DFT results

Crystal	Symmetry	Case	Theory	Remark	Result
tetragonal ZrO2	-	aluminum interstitial defect	r²SCAN with HSE06 band edges	further charges may be stable	zero-phonon energy for hole capture at a centre of charge +2 4.86 eV; structural relaxation energy after a defect of charge +2 captures a hole 1.02 eV; ⟨ħω⟩ (h⁺ capture, initial q = +2) 71 meV; lower-bound Huang-Rhys factor for capture of a hole by the defect with charge +2 14.3; classical barrier for nonradiative hole capture in charge state +2 3.61 eV; emission maximum assuming radiative hole capture by a center of charge +2 3.84 eV
ordered Hf0.5Zr0.5O2	Pc	substitutional lanthanum on the zirconium site next to an oxygen-site vacancy, ordered alloy	PBE0	-	binding energy of the complex (positive means attraction) for (La(Zr)–V(O))^•• formed from La(Zr)^× + V(O)^•• 0.90 eV; binding energy of the complex (positive means attraction) for (La(Zr)–V(O))^• formed from La(Zr)′ + V(O)^•• 1.20 eV; binding energy of the complex (positive means attraction) for (La(Zr)–V(O))^× formed from La(Zr)′ + V(O)^• 1.01 eV; binding energy of the complex (positive means attraction) for (La(Zr)–V(O))′ formed from La(Zr)′ + V(O)^× 0.31 eV; binding energy of the complex (positive means attraction) for (La(Zr)–V(O))′′′ formed from La(Zr)′ + V(O)′′ 0.27 eV
NdSBr (100)	P21/c	Br-terminated, with Nd beneath, from the bulk band edges	r²SCAN+rVV10	4f levels left out	CBM depth below vacuum 3.69 eV
Ca4MnF10 (10-11)	R-3m	F-terminated, with F, Ca, F, Ca, F, F and Mn beneath, from the bulk band edges	HSE06	-	ionization potential (IP) 8.27 eV
β-Si3N4	P63/m	interstitial Pd	r²SCAN with HSE06 band edges	-	E_ZPL (electron capture, initial charge +1) 3.70 eV; mean energy of the phonons coupled to electron capture by a center of charge +1 77 meV; PL peak position for radiative electron capture by the +1 charge state 2.95 eV; free-to-bound emission linewidth at 300 K (electron capture in charge state +1) 0.59 eV
BaP4Te2 (001)	Pnma	P-terminated, with P and BaTe beneath	r²SCAN+rVV10	-	energy of occupied surface states above the valence band maximum 0.30 eV; azimuthally averaged tensile surface stress 0.2 N/m
Si2ON2	Cmc21	Si on N's site	r²SCAN with HSE06 band edges	further charges may be stable	free-to-bound emission linewidth at 300 K (electron capture in charge state 0) 0.68 eV
SnNb2O6	C2/c	In on Sn's site, in the growth that favours it most	r²SCAN with HSE06 band edges	-	formation energy with the Fermi level at midgap 1.01 eV
BaCoS2 (010)	P-1	S-terminated, with Ba beneath	r²SCAN	-	μ_loc (topmost Co atoms) 2.22 μ_B
SrBe2N2	I4/mcm	substitutional lithium on the strontium site	HSE06	further charges may be stable	acceptor ionization energy (−/0) 0.39 eV; (−/0) charge transition level below the CBM 2.68 eV
Ag2CdSiTeSe3	Cm	substitutional thulium on the cadmium site, Δμ at the growth limit of lowest defect ΔH_f	r²SCAN+rVV10 with HSE06 band edges	-	E_f(q = +1, E_F = E_VBM) 0.81 eV; E_f(q = 0, E_F = E_VBM) 2.00 eV
B1 MgO	-	substitutional lithium on the magnesium site next to a magnesium-site vacancy	PBE0	the host may rearrange around Li_Mg–v_Mg(+1)	binding energy of the complex (positive means attraction) for (Li(Mg)–V(Mg))^• formed from Li(Mg)^× + V(Mg)^• 1.19 eV
ordered Mg0.5Cd0.5SiP2	I-4	hydrogen interstitial defect, Δμ at the growth limit of lowest defect ΔH_f	r²SCAN with HSE06 band edges	-	formation energy with the Fermi level at midgap 1.37 eV
MnFeGa (101)	Pnma	Ga-terminated, with Mn beneath	r²SCAN	-	specific surface energy 1.74 J/m2
Cu2MgSnTe4	I-4	magnesium-on-tin antisite	r²SCAN+rVV10 with HSE06 band edges	further charges may be stable	(2−/−) charge transition level above the VBM 0.19 eV; (2−/−) charge transition level below the CBM 0.52 eV
Ag3CuIn4Te8	P-4	neutral Cu vacancy, Cu-rich	r²SCAN+rVV10	-	formation enthalpy 0.28 eV